First-principles data

rVV10 gives MoReS₃Te [P3m1, no. 156] a bulk modulus B_0 of 53 GPa.